PET-MAD-S 1.6+D3(BJ) (machine-learned potential) run on trigonal Sn₂GeSSe₅ (P3m1) finished: volume = 24.4 Å3/atom
PET-OMAD-S (machine-learned potential) run on tetragonal YInN₂ (I4₁/amd) finished: volume = 13.5 Å3/atom
GGA-PBEsol run on monoclinic Au₆As₃Te₂Se (Cm) finished: volume = 20.9 Å3/atom
GGA-PBEsol run on rhombohedral In₃Ga₂B₂P₇ (R3m) finished: volume = 19.7 Å3/atom